interstitial H near the interface of nitrided SiO2 on the polar faces of 4H-SiC, 4.9 Å into the 4H-SiC from interface 1, the Si face, (0001), of 4H-SiC against nitrided SiO2, bonded to 1 C + 1 Si at charge +1, bonded to 4 Si at charge -1 by HISS (remark: one site in one model; shallow levels aren't counted; its depth differs with its charge) => equilibrium defect charge at EF − EV = 0, referenced to the 4H-SiC valence band 1 e, equilibrium defect charge with EF aligned to the bottom of the conduction band of 4H-SiC -1 e